First-principles data

crystal	space group	case	theory	remark	strain energy [meV/atom]
Ta7Mo	P4/mmm	under biaxial strain of +2% in the (001) plane, other dimensions fixed	r2SCAN	doubtful	19.10